compound	symmetry	system	method	remark	work function [eV]
HfS4W	P2_1	(100) face, 5.6 Å thin film	r2SCAN	doubtful	5.47
CO5Ti4	C2/m	(100) face, 12.2 Å thin film	HISS	-	3.10
Al4CuNi2	R3m	(11-20) face, 6.9 Å thin film	LDA	-	4.44
PtRh2Sc3	P4/mmm	(101) face, 9.1 Å thin film	r2SCAN	-	3.29
Zr3N2	R3m	(11-20) surface, 9.6 Å film	LDA	-	3.44
Bi4Pt3Te2	P31m	(10-10) face, 18.3 Å thin film	HSE06	-	4.70
BaCaAs2	P-6m2	(11-20) surface, 14.2 Å film	LDA	-	2.93
Y2InSn2	P4/mbm	(100) surface, 3.9 Å film	HSE06	-	4.61
Fe3Pt4Ti2	C2/m	(001) face, 23.0 Å thin film	PBEsol	-	4.42
TaMn	-	(110) film, about 13 Å thick	WC	-	4.73
FeSn	-	(10-11) film, about 8 Å thick, with Pb for the outermost Sn	LDA	-	4.43
Pd7V5	C2/m	(100) face, 12.2 Å thin film	HSE06	doubtful: the cells may be in different spin or electronic states, so their differences needn't come from the stated change	4.35
BaPtZn	P-6m2	(11-20) face, 13.2 Å thin film	HSE06	doubtful	2.73
Mg2Tl	P-62m	(10-10) face, 7.0 Å thin film	LDA	-	4.03
AlC2Hf4Se	P-6m2	(11-20) face, 8.3 Å thin film	r2SCAN	-	3.41
Mo2Se3Te	-	As substituting for Se (site 2 of 3) in a sheet, 1 in 18	PBEsol	doubtful	5.44
Sc5SnTe5	C2/m	(010) face, 8.7 Å thin film	HSE06	-	3.72
InSn3	-	film, in (0001) orientation,, approximately 11 Å thick, with Al on the outermost In sites	HSE06	-	4.15
FeNiTe	P-3m1	2D form, layer number N = 1	rVV10	-	4.15
AuCuSnBi	P3m1	(11-20) surface, 8.7 Å film	r2SCAN	-	4.44
Mo2RhNi	I4/mmm	(100) surface, 7.5 Å film	r2SCAN	-	4.36
Au2EuGe2	I4/mmm	(100) face, 8.8 Å thin film	HISS	-	4.35
CaIn2Ni2	I4/mmm	(100) face, 4.3 Å thin film	HISS	-	3.46
Pr2O2S	P-3m1	(11-20) surface, 3.9 Å film	PBEsol	-	2.72